MgNi2Pt9 [P4/mmm, no. 123] / r²SCAN / largest atomic moment: 1.03 μB / magnetisation: 0.00 T / size of the spin polarisation at Fermi level: 0.00 % / lead of parallel spins over the best other order: -14 meV per magnetic atom
Bi11Sc12AsO48 [C2, no. 5] / r2SCANh / formation energy: -2.14 eV/atom